Simulation summary

amorphous HfO2 film surface with an areal OH density of 6.7/nm², MoCl5 adsorbed on a full inhibitor layer of bis(dimethylamino)dimethylsilane (bound by SiMe2(NMe2)2 + H* → SiC4H12N* + C2H7N; 1.7 per nm²), less one molecule per cell,, in-plane cell area 1.19 nm² | optB88-vdW//r2SCAN+rVV10 (remark: not checked against measurements; its electronic state is in doubt; one patch of a glass that a learned potential made) | molecular adsorption energy (negative if bound) -1.05 eV
amorphous SiO2 film surface with an areal OH density of 4.1/nm², reaction [C6H5O3P]H* + HfCl4 → [C6H5O3P]HfCl3* + HCl at a full inhibitor layer of phenylphosphonic acid (bound by PhPO3H2 + OH* → PC6H6O3* + H2O; 3.4 per nm²), less one molecule per cell,, in-plane cell area 1.45 nm² | optB88-vdW//r2SCAN+rVV10 (remark: not checked against measurements; one patch of a glass that a learned potential made; the slab has a lower form) | reaction energy (from the separated reactants to the separated products) -1.17 eV
amorphous Al2O3 film surface with an areal OH density of 7.2/nm², reaction O-H* + InMe3 → O-InMe2* + CH4 (InMe3 = trimethylindium) at a full inhibitor layer of (dimethylamino)trimethylsilane (bound by SiMe3(NMe2) + H* → SiC3H9* + C2H7N; 2.7 per nm²), in-plane cell area 1.11 nm² | ωB97M-V//r2SCAN+rVV10 (remark: not checked against measurements; one patch of a glass that a learned potential made; the slab has a lower form) | reaction energy (from the separated reactants to the adsorbed products) -2.35 eV
adsorbate-free (111) surface of CoSi2 whose outermost trilayer is Si-Co-Si, reaction [C4H9S]* + Hf(NMe2)4 → NMe2* + [C4H9S]Hf(NMe2)3 (Hf(NMe2)4 = tetrakis(dimethylamido)hafnium) at a full inhibitor layer of butanethiol (bound by BuSH → C4H9S* + H*; 3.6 per nm²), in-plane cell area 1.10 nm² | optB88-vdW//r2SCAN+rVV10 (remark: not checked against measurements; a higher saddle may lie on the way; from a constrained structure, not a true saddle; the true top may be higher) | transition-state energy (relative to the separated reactants) 2.50 eV | activation barrier (from the adsorbed state) 3.62 eV
H-capped germanium (100)-(2×1) surface, one H on each atom of the dimers, MoCl5 adsorbed, in-plane cell area 1.28 nm² | HSE06-D3(BJ)//r2SCAN+rVV10 (remark: not checked against measurements; an electron probably moves on adsorption; its electronic state is in doubt) | molecular adsorption energy (negative if bound) -1.07 eV
bare cubic TaN(100), distorted, reaction HfCpCl3 → C5H4Cl3Hf* + H* (by C-H scission, with the H going to the surface's N; HfCpCl3 = trichloro(cyclopentadienyl)hafnium), 1.54 nm² cell | rev-vdW-DF2//r2SCAN+rVV10 (remark: r2SCAN+rVV10 missed its lab check on barriers; a structure isn't fully relaxed; its electronic state is in doubt; the ideal slab's distortion is peculiar to this cell) | activation barrier (from the adsorbed state) 1.30 eV | transition-state energy (relative to the separated reactants) -1.83 eV
clean TiN(100) surface, inhibitor layer of acetone (bound by acetone → C3H5O* + ½ H2), in-plane cell area 1.78 nm² | RPBE//r2SCAN+rVV10 (remark: r2SCAN+rVV10 missed its lab check on layers' densities and losses) | saturation coverage (until sites run out or further molecules gain over 0.5 eV less than the first) 3.4 molecules per nm²
amorphous MoO3 with an OH density of 4.1 nm⁻², as a model of native Mo oxide, reaction Ru(tmm)(CO)3 → Ru(tmm)(CO)2* + CO (Ru(tmm)(CO)3 = tricarbonyl(trimethylenemethane)ruthenium), in-plane cell area 1.46 nm² | rev-vdW-DF2//r2SCAN+rVV10 (remark: r2SCAN+rVV10 missed its lab check on barriers; an approximate top, which may be no true saddle; its electronic state is in doubt; one patch of a glass that a learned potential made) | activation barrier (from the adsorbed state) 1.52 eV | transition-state energy (relative to the separated reactants) 0.86 eV
Co(0001) (clean surface), reaction CoCp2 → C10H9Co* + H* (by C-H scission; CoCp2 = bis(cyclopentadienyl)cobalt) at a full inhibitor layer of aniline (bound by aniline → C6H6N* + ½ H2; 2.0 per nm²), less one molecule per cell,, 1.47 nm² periodic slab, gas held at 10 Pa | transition-state theory on r2SCAN+rVV10 (remark: not checked against measurements; an unconfirmed saddle; with estimated vibrations) | Arrhenius activation energy of the reaction from the adsorbed state (250 °C) 0.25 eV | log10 of the reaction probability per collision (250 °C) 0.0
amorphous WO3 with 4.1 OH/nm² (model of the native oxide on W), reaction MoCl5 → MoCl4* + Cl* at a full inhibitor layer of ethanol (bound by EtOH + OH* → C2H5O* + H2O; 3.4 per nm²), 1.46 nm² periodic slab, gas held at 10 Pa | transition-state theory on rev-vdW-DF2//r2SCAN+rVV10 (remark: not checked against measurements; one patch of a glass that a learned potential made; with estimated vibrations) | log10 of the rate constant of the reaction from the adsorbed state in s⁻¹ (400 °C) 11.7
Mo(110) + (2×1)-O(3-fold hollow) at θ = 1/2, reaction Ru(tmm)(CO)3 → Ru(tmm)(CO)2* + CO* (Ru(tmm)(CO)3 = tricarbonyl(trimethylenemethane)ruthenium) at a full inhibitor layer of (dimethylamino)trimethylsilane (bound by SiMe3(NMe2) → SiC3H9* + C2H6N*; 1.1 per nm²), less one molecule per cell,, in-plane cell area 1.82 nm² | optB88-vdW//r2SCAN+rVV10 (remark: not checked against measurements) | transition-state energy (relative to the separated reactants) -0.65 eV | shift of the transition-state energy by the inhibitor (inhibited less uninhibited surface, each at its best site) -0.25 eV | reaction energy (from the separated reactants to the adsorbed products) -0.92 eV
Ru(0001) (clean surface), reaction Si(NCO)4 → Si(NCO)3* + NCO* at a full inhibitor layer of (dimethylamino)trimethylsilane (bound by SiMe3(NMe2) → SiC5H14N* + ½ H2; 1.9 per nm²), less one molecule per cell,, in-plane cell area 1.57 nm² | rev-vdW-DF2//r2SCAN+rVV10 (remark: not checked against measurements) | reaction energy (from the separated reactants to the adsorbed products) -2.20 eV
clean Mo(110) vs. amorphous InGaZnO4 with 6.9 OH/nm², initial uptake of MoF6 with no inhibitor, under 10 Pa of precursor | transition-state theory on optB88-vdW//r2SCAN+rVV10 (no better than guessing on published processes) (remark: r2SCAN+rVV10 missed its lab check on sticking probabilities; first steps on ideal surfaces, not a film's selectivity; one patch of a glass that a learned potential made; the slab has a lower form; this approach missed its lab check on selectivity; uptake on Mo(110) may be too high) | log10 of the uptake rate on Mo(110) over that on InGaZnO4 (250 °C) 0.0 | log10 of the uptake rate on Mo(110) over that on InGaZnO4 (400 °C) 0.0 | log10 of the uptake rate on Mo(110) over that on InGaZnO4 (550 °C) 0.0
W(110) (clean surface), reaction Ta(NtBu)(NMe2)3 → C10H26N4Ta* + H* (by C-H scission; Ta(NtBu)(NMe2)3 = (tert-butylimido)tris(dimethylamido)tantalum) at a full inhibitor layer of aniline (bound by aniline → C6H6N* + ½ H2; 2.7 per nm²), in-plane cell area 1.48 nm² | r2SCAN+rVV10 (remark: not checked against measurements; a product has no bond to the surface, and might desorb; the inhibitors move aside, over an unknown barrier) | reaction energy (from the separated reactants to the adsorbed products) -0.32 eV
amorphous InGaZnO4 film surface with an areal OH density of 6.9/nm², bis(cyclopentadienyl)ruthenium adsorbed, in-plane cell area 1.16 nm² | r2SCAN+rVV10 (remark: not checked against measurements; one patch of a glass that a learned potential made; the slab has a lower form) | molecular adsorption energy (negative if bound) -1.02 eV
disordered RuO2/Ru(0001) with 3.8 OH nm⁻², a stand-in for ruthenium's native oxide, reaction O-H* + Mo(NtBu)2(NMe2)2 → O-Mo(NtBu)(NHtBu)(NMe2)2* (Mo(NtBu)2(NMe2)2 = bis(tert-butylimido)bis(dimethylamido)molybdenum), in-plane cell area 1.57 nm² | rev-vdW-DF2//r2SCAN+rVV10 (remark: not checked against measurements; its electronic state is in doubt; one patch of a glass that a learned potential made) | reaction energy (from the separated reactants to the adsorbed products) -2.24 eV
bare Cu(111), tris(tert-butoxy)(hydroxy)silane adsorbed, 1.48 nm² cell | transition-state theory on r2SCAN+rVV10 | Arrhenius activation energy of molecular desorption (250 °C) 1.25 eV | log10 of the prefactor of molecular desorption in s⁻¹ (250 °C) 18.3 | log10 of the rate constant of molecular desorption in s⁻¹ (150 °C) 3.4 | log10 of the rate constant of molecular desorption in s⁻¹ (250 °C) 6.3 | log10 of the rate constant of molecular desorption in s⁻¹ (350 °C) 8.2 | log10 of the rate constant of molecular desorption in s⁻¹ (450 °C) 9.6
OH-terminated hexagonal La2O3(0001) at a coverage of 10.0 OH nm⁻², tricarbonyl(2,3-dimethylbutadiene)ruthenium adsorbed, in-plane cell area 1.20 nm² | transition-state theory on optB88-vdW//r2SCAN+rVV10 (remark: not checked against measurements; the slab has a lower form; the surface has many forms, and lower ones may exist) | Arrhenius activation energy of molecular desorption (250 °C) 0.79 eV | log10 of the rate constant of molecular desorption in s⁻¹ (150 °C) 8.5 | log10 of the rate constant of molecular desorption in s⁻¹ (250 °C) 10.3 | log10 of the rate constant of molecular desorption in s⁻¹ (350 °C) 11.5 | log10 of the rate constant of molecular desorption in s⁻¹ (450 °C) 12.4
H-capped silicon (100)-(2×1) surface, one H on each atom of the dimers, reaction Si-H* + Ru(acac)2(CO)2 → Si-Ru(acac)(CO)2* + Hacac (Ru(acac)2(CO)2 = bis(acetylacetonato)dicarbonylruthenium), 2.36 nm² periodic slab, gas held at 10 Pa | transition-state theory on r2SCAN+rVV10 (remark: this method missed its lab check on sticking probabilities; the saddle may be that of another motion) | Arrhenius activation energy of the reaction from the adsorbed state (250 °C) 1.49 eV | log10 of the prefactor of the reaction from the adsorbed state in s⁻¹ (250 °C) 12.8 | log10 of the rate constant of the reaction from the adsorbed state in s⁻¹ (250 °C) -1.6 | log10 of the reverse rate constant in s⁻¹ (250 °C) -1.2 | log10 of the reaction probability per collision (250 °C) -15.7
hydroxylated wurtzite ZnO(0001), with 5.6 bridging OH per nm², MoCl5 adsorbed on a full inhibitor layer of aniline (bound by aniline + OH* → C6H6N* + H2O; 4.9 per nm²), less one molecule per cell,, 1.44 nm² cell | r2SCAN+rVV10 (remark: not checked against measurements; the adsorbed precursor is ionized, so this holds only at about one per cell; the polar slab has an unscreened field) | molecular adsorption energy (negative if bound) -0.97 eV
amorphous Si2N2O surface model with NH2, OH and NH groups at respective areal densities of 1.7, 3.4 and 3.4 nm⁻², reaction Ru(PhEt)(Et-chd) → Ru(PhEt)* + Et-chd (Ru(PhEt)(Et-chd) = (1-ethyl-1,4-cyclohexadiene)(ethylbenzene)ruthenium), 1.18 nm² periodic slab, gas held at 10 Pa | transition-state theory on r2SCAN+rVV10 (remark: this method missed its lab check on sticking probabilities; a lower path may exist; an upper limit; from a constrained structure, not a true saddle; its edge-sharing tetrahedra may be unusually reactive; one patch of a glass that a learned potential made; the slab has a lower form; with estimated vibrations) | log10 of the prefactor of the reaction from the adsorbed state in s⁻¹ (250 °C) 12.1 | log10 of the rate constant of the reaction from the adsorbed state in s⁻¹ (250 °C) -13.1
a-Si3N4 surface at coverages of 4.3 nm⁻² for F and 4.3 nm⁻² for NH, reaction N-H* + Ru(EtCp)2 → N-Ru(EtCp)* + EtCpH (Ru(EtCp)2 = bis(ethylcyclopentadienyl)ruthenium), in-plane cell area 1.16 nm² | r2SCAN+rVV10 (remark: not checked against measurements; its edge-sharing tetrahedra may be unusually reactive; one patch of a glass that a learned potential made; the slab has a lower form) | reaction energy (from the separated reactants to the adsorbed products) 0.62 eV | reaction energy (from the separated reactants to the separated products) 2.42 eV | desorption energy of the gaseous product 1.80 eV
Si0.5Ge0.5(100)-(2×1) with the dangling bond of each dimer atom saturated by one H, reaction MoCl5 → MoCl5* (in which the surface's Si-Ge bond parts), in-plane cell area 1.22 nm² | rev-vdW-DF2//r2SCAN+rVV10 (remark: not checked against measurements; one random arrangement of the alloy; other bonds change too) | reaction energy (from the separated reactants to the adsorbed products) -0.22 eV
wurtzite CoO(0001) with 5.7 bridging OH per nm² (a model of cobalt's native oxide), carrying the product of Mo(CO)6 → Mo(CO)5* + CO, reaction Mo(CO)5* + H2 → Mo(CO)4(H2)* + CO, in-plane cell area 1.40 nm² | rev-vdW-DF2//r2SCAN+rVV10 (remark: not checked against measurements; a lower path may exist; the ligand could probably leave far faster unaided; this method nearly closes the oxide's gap) | activation barrier (from the adsorbed state) 0.50 eV | transition-state energy (relative to the separated reactants) 0.42 eV
hydroxylated m-ZrO2(-111) surface (4.5 bridging OH/nm²), (benzene)(1,3-cyclohexadiene)ruthenium adsorbed, 1.33 nm² periodic slab, gas held at 10 Pa | transition-state theory on optB88-vdW//r2SCAN+rVV10 (remark: not checked against measurements) | log10 of the equilibrium fractional coverage by the intact molecule, ignoring reactions (250 °C) -5.2